DFT results

At the DFT (PBEsol) level, monoclinic W2VNbSi2C6 [Cm] (remark: doubtful: the cell and its end members may not have kept one structure) shows a NbWSiC3–VWSiC3 mixing energy (P3m1 endmembers as reference) of -11.15 meV per atom.